Calculated properties

DFT-HSE06 run on m-HfO₂, Ta_Hf, charge -1, spin 1, about C1 symmetry, nucleus: O with 3 Hf at 2.13 to 2.23 Å and 1 Ta at 2.21 Å, 2.21 Å from the atom with the most spin finished: p-projected spin magnetization within the atom's PAW sphere = 0.012 electrons
DFT-HSE06 run on α-quartz SiO2 [P3221], P on Si's site next to a vacancy of O, charge 0, spin 1/2, about C1 symmetry, nucleus: O with 1 Si at 1.62 Å and 1 P at 1.64 Å, 4.11 Å from the atom with the most spin finished: p-projected spin magnetization within the atom's PAW sphere = 0.068 electrons
DFT-HSE06 run on β-Si₃N₄ [P6₃/m, no. 176], nearest-neighbor C_N–C_N pair, charge -1, spin 1/2, on the N site with 3 Si at a mean 1.73 Å and the N site with 3 Si at a mean 1.73 Å, about C3h symmetry, nucleus: N with 3 Si at 1.70 to 1.74 Å, 2.89 Å from the atom with the most spin, mean of 3 alike (remark: this charge is never the stable one) finished: p-projected spin magnetization within the atom's PAW sphere = 0.002 electrons
DFT-HSE06 run on corundum (Al₂O₃), As_Al, charge -3, spin 1/2, about C1 symmetry, nucleus: O with 3 Al at 1.77 to 1.84 Å, 2.35 Å from the atom with the most spin (remark: this charge is never the stable one) finished: p-projected spin magnetization within the atom's PAW sphere = 0.070 electrons